1. tetragonal PbTiO3(001) film (space group P4mm) between two short-circuited RuO2-terminated SrRuO3(001) electrodes, 17 cation planes thick, ending in PbO, cubic perovskite SrRuO3 strained to fit the film, abrupt single-domain model, with La in place of all the outermost cations at its top interface, polarized away from the top interface, at the interface that the polarization points away from: r2SCAN+rVV10 (remark: not checked against measurements) number of contacts per unit area between film La and electrode Ru atoms 26.6 per nm², minimum La(film)–Ru(electrode) interatomic distance d_min 3.43 angstrom, interatomic distance averaged over La(film)···Ru(electrode) contacts 3.43 angstrom, number of contacts per unit area between film La and electrode Sr atoms 6.6 per nm², minimum La(film)–Sr(electrode) interatomic distance d_min 4.10 angstrom, interatomic distance averaged over La(film)···Sr(electrode) contacts 4.10 angstrom